DFT results

Ga3Al2PSb4 in R3m by HISS (remark: doubtful) => calculated smallest direct gap 0.359 eV
CaCsH4Rb in I4mm, #107, applied [100]–[001] shear of +1.5% by PBE0 => calculated smallest direct gap 4.954 eV